Computed values

Formula; Symmetry; Case; Method; Result
(100) Bi3 Ca2 surface; C2/m, no. 12; 12.0 Å film; r2SCAN; "avg. NN distance r_NN 3.218 Å; distance between the top and bottom atomic planes of the slab 11.00 Å; shortest nearest-neighbor distance 3.047 Å"
Mn (manganese); P6₃/mmc, no. 194; (0001) face, 15.9 Å film; r2SCAN; "avg. NN distance r_NN 2.384 Å; distance between the top and bottom atomic planes of the slab 13.76 Å; shortest nearest-neighbor distance 2.344 Å"
(112̄0) C2 Mn1 Y1 surface; P6₃/mmc, no. 194; 6.7 Å film; PBEsol; "avg. NN distance r_NN 1.840 Å; distance between the top and bottom atomic planes of the slab 5.115 Å; shortest nearest-neighbor distance 1.397 Å"
In1 Se3; P1, no. 1; 2D slab, 1 layer; HSE06+D3; "avg. NN distance r_NN 2.439 Å; thickness excluding van der Waals radii 4.604 Å; unit-cell parameter a 4.126 Å; b 8.998 Å"
(110) Co5 Cu1 Ga4 surface; P4/mmm, no. 123; 8.0 Å film; PBEsol; "avg. NN distance r_NN 2.404 Å; distance between the top and bottom atomic planes of the slab 6.512 Å; shortest nearest-neighbor distance 2.351 Å"
(101̄0) As1 S2 Y3 surface; P3̄m1, no. 164; 6.8 Å film; r2SCAN; "avg. NN distance r_NN 2.674 Å; distance between the top and bottom atomic planes of the slab 5.584 Å; shortest nearest-neighbor distance 2.615 Å"
(100) Ge2 In1 Pd7 surface; I4/mmm, no. 139; 4.0 Å film; r2SCAN; "avg. NN distance r_NN 2.531 Å; distance between the top and bottom atomic planes of the slab 2.161 Å; shortest nearest-neighbor distance 2.451 Å"
Ba2N2At; C2/c; (010) surface, 6.6 Å film; r2SCAN; "avg. NN distance r_NN 2.289 Å; distance between the top and bottom atomic planes of the slab 5.565 Å; shortest nearest-neighbor distance 1.261 Å"
CuCdAlTe3; Cm; (010) surface, 8.7 Å film; HSE06; "avg. NN distance r_NN 2.609 Å; distance between the top and bottom atomic planes of the slab 7.153 Å; shortest nearest-neighbor distance 2.541 Å"
(110) Ru2 Si1 W1 surface; P4/mmm, no. 123; 6.0 Å film; r2SCAN; "avg. NN distance r_NN 2.510 Å; distance between the top and bottom atomic planes of the slab 4.466 Å; shortest nearest-neighbor distance 2.450 Å"
(010) Ag1 Al3 Ti2 surface; Cmmm, no. 65; 18.6 Å film; r2SCAN; "avg. NN distance r_NN 2.784 Å; distance between the top and bottom atomic planes of the slab 16.60 Å; shortest nearest-neighbor distance 2.784 Å"
HfNbAu; P4/nmm; (100) surface, 5.1 Å film; r2SCAN; "avg. NN distance r_NN 2.775 Å; distance between the top and bottom atomic planes of the slab 3.451 Å; shortest nearest-neighbor distance 2.736 Å"
(001) Mo2 Ta5 surface; C2/m, no. 12; 21.5 Å film; r2SCAN; "avg. NN distance r_NN 2.718 Å; distance between the top and bottom atomic planes of the slab 20.26 Å; shortest nearest-neighbor distance 2.581 Å"
AlGaN2; P3m1; (11-20) surface, 6.3 Å film; r2SCAN; "avg. NN distance r_NN 1.842 Å; distance between the top and bottom atomic planes of the slab 4.847 Å; shortest nearest-neighbor distance 1.772 Å"
(110) rock salt lead telluride surface; Fm3̄m, no. 225; 13.7 Å film; r2SCAN; "avg. NN distance r_NN 3.081 Å; distance between the top and bottom atomic planes of the slab 11.85 Å; shortest nearest-neighbor distance 3.061 Å"
SnTe₂ (tin ditelluride); Pa3̄, no. 205; (110) face, 5.3 Å film; PBEsol; "avg. NN distance r_NN 2.841 Å; distance between the top and bottom atomic planes of the slab 3.994 Å; shortest nearest-neighbor distance 2.753 Å"